At the RPBE//rev-vdW-DF2 level, AlH2(iPr-amd) adsorbed on Al/Ni-terminated NiAl(110) (iPr-amd: N,N'-diisopropylacetamidinate) (remark: the same calculation in rev-vdW-DF2 missed its lab check) shows an adsorption energy E_ads (negative = bound) of -1.11 eV and a formation energy relative to Al(s), CH₄(g), NH₃(g) and H₂(g) of 6.83 eV.
According to HSE06-D3//r2SCAN+rVV10, H₂S adsorbed on GaN(0001) with OH on 3/4 of the top Ga atoms and H₂O on the remaining 1/4 (molecular adsorbate, areal density 0.95 nm⁻²) (remark: not checked against measurements; the slab has an unscreened polarization field; the surface is metastable, as it has a lower form) has an adsorption energy (negative if bound) of -0.41 eV.
According to vdW-DF2, iPrOH adsorbed on θ-TaN(0001), with a full layer of NH in the places of the next N (molecular adsorbate, areal density 1.12 nm⁻²) (remark: not checked against measurements; an idealized termination) has an adsorption energy (negative if bound) of -0.40 eV.
At the rev-vdW-DF2 level, HN(CH₃)₂ on Ru(10-11) (remark: this method missed its lab check) shows an adsorption energy E_ads (negative = bound) of -1.50 eV and a formation energy E_f with respect to gaseous CH₄, NH₃ and H₂ of 0.39 eV.